DFT results

formula & functional & remark & hopping rate per path in the easiest direction at 25 °C [s⁻¹] & hopping rate per path in the easiest direction at 100 °C [s⁻¹] & hopping rate per path in the easiest direction at 250 °C [s⁻¹] & hopping rate per path in the easiest direction at 400 °C [s⁻¹] \\
\hline
In/GaN(10-10) (single adatom, bare surface) & transition-state theory on HSE06//r2SCAN+rVV10 & the same calculation in r2SCAN+rVV10 missed its lab check on barriers; the prefactor is assumed, and may be tenfold off & 6.2e+06 & 1.2e+08 & 4.1e+09 & 3.1e+10 \\